Calculated properties

According to r²SCAN, magnesium mercury zinc sulfide (MgHgZn2S4) (space group I-42m, #121) has a volume per atom of 21.8 Å3/atom.